{"formula": "Sn3GeSi2N8", "sg": "Pm", "case": "-1.5% biaxial strain in the (001) plane", "xc": "HSE06@PBE", "calculated Eg [eV]": 2.68}
{"formula": "O6SnSrTi2", "sg": "P4/mmm", "xc": "GGA-PBE", "formation enthalpy [eV atom⁻¹]": -2.68}
{"formula": "BiBrS", "case": "atomically thin sheet, under an in-plane biaxial strain of -1.5%", "xc": "GGA-PBE", "calculated Eg (direct) [eV]": 2.000}
{"formula": "BiGeS4Sb", "case": "atomically thin sheet, under an in-plane biaxial strain of +1%", "xc": "GGA-PBEsol", "mean nearest-neighbor separation [Å]": 2.692, "vertical height h between the lowest and highest atoms [Å]": 9.536, "minimum first-shell coordination distance d_min of S [Å]": 2.657, "d_max from S to its first coordination shell [Å]": 2.956}